hydroxylated α-cristobalite SiO2(101) (single silanols, 4.9 OH/nm²), band of the O-H stretch of OH bonded to Hf (the 2nd highest in wavenumber of 3 such; one mode per cell) at the reacting site before the step Hf-O-H* + ZnEt2 → Hf-O-ZnEt* + C2H6 (earlier: HfCl4 binds at O-H and loses Cl as HCl, then H2O replaces the grafted group's Cl with OH, releasing HCl (three times)), 1.6 nm² surface cell | r2SCAN+rVV10 (remark: not checked against measurements) | absolute IR intensity A per cell (E-field perpendicular to the surface) 0.3 km/mol